r2SCAN run on xenotime yttrium(III) phosphate finished: Voigt–Reuss–Hill shear modulus = 67.12 GPa, polycrystalline Young's modulus (Hill) = 175.3 GPa, elastic constant C11 = 279.8 GPa, elastic constant C12 = 30.66 GPa, elastic constant C13 = 99.76 GPa, elastic constant C33 = 376.0 GPa
PET-OMAD-S (machine-learned potential) run on BaMgBiF [P4/nmm] finished: Voigt–Reuss–Hill shear modulus = 23.90 GPa, polycrystalline Young's modulus (Hill) = 58.73 GPa, elastic constant C11 = 87.27 GPa, elastic constant C12 = 8.41 GPa, elastic constant C13 = 24.15 GPa, elastic constant C33 = 44.64 GPa
PET-MAD-S 1.6 (machine-learned potential) run on B5P2As2Sb [R3m] finished: Voigt–Reuss–Hill shear modulus = 120.2 GPa, polycrystalline Young's modulus (Hill) = 279.7 GPa, elastic constant C11 = 311.3 GPa, elastic constant C12 = 62.82 GPa, elastic constant C13 = 37.78 GPa, elastic constant C33 = 347.2 GPa
MACE-MPA-0 (machine-learned potential) run on WNbTiN3 [P-6] finished: Voigt–Reuss–Hill shear modulus = 146.9 GPa, polycrystalline Young's modulus (Hill) = 387.7 GPa, elastic constant C11 = 554.7 GPa, elastic constant C12 = 239.9 GPa, elastic constant C13 = 232.5 GPa, elastic constant C33 = 722.9 GPa